trigonal Hg3Zn3Se3Te2S (space group P31m) by DFT (PBE) => formation energy -0.38 eV per atom
corundum-type Ti2O3 (space group R-3c), (0001) surface, 9.3 Å film by DFT-LDA => density of states within about 0.2 eV of the Fermi level 1.047 states/eV per atom